Computed values

hexagonal ScHfN in P-6m2, at a pressure of 7.5 GPa
functional: DFT-PBEsol
electronic DOS in a window of about ±0.2 eV centered on the Fermi energy: 0.356 states/eV per atom

cubic Mo2IrNiSi2 in F-43m
functional: PET-OMat-S (machine-learned potential)
lowest ω_opt(Γ) (< 0 if imaginary): 62.28 cm⁻¹